Ca2Pd2Au15 in No. 166; r²SCAN; average net Bader charge per Ca atom: 1.54 e; average net Bader charge per Pd atom: -0.05 e; average net Bader charge per Au atom: -0.20 e
Rb2Au2UTe4 in C2/m; r2SCAN+rVV10; average net Bader charge per Rb atom: 0.80 e; average net Bader charge per Au atom: -0.49 e; average net Bader charge per U atom: 1.76 e; average net Bader charge per Te atom: -0.59 e
Ba2Rh3O9 in I23; r²SCAN; average net Bader charge per Ba atom: 1.65 e; average net Bader charge per Rh atom: 1.74 e; average net Bader charge per O atom: -0.95 e
Cs2MgCrS4 in Fddd; r2SCAN+rVV10; average net Bader charge per Cs atom: 0.83 e; average net Bader charge per Mg atom: 1.66 e; average net Bader charge per Cr atom: 1.36 e; average net Bader charge per S atom: -1.17 e
Ti2Ta4W3 in No. 164; r²SCAN; average net Bader charge per Ti atom: 1.08 e; average net Bader charge per Ta atom: 0.25 e; average net Bader charge per W atom: -1.06 e
ScP in P63/mmc; r²SCAN; average net Bader charge per Sc atom: 1.71 e; average net Bader charge per P atom: -1.71 e
NpAm6O12 in No. 148; r2SCAN+U; average net Bader charge per Np atom: 2.63 e; average net Bader charge per Am atom: 2.12 e; average net Bader charge per O atom: -1.28 e
Li2EuGeSe2S2 in No. 5; r²SCAN; average net Bader charge per Li atom: 0.89 e; average net Bader charge per Eu atom: 1.52 e; average net Bader charge per Ge atom: 1.25 e; average net Bader charge per Se atom: -1.08 e; average net Bader charge per S atom: -1.19 e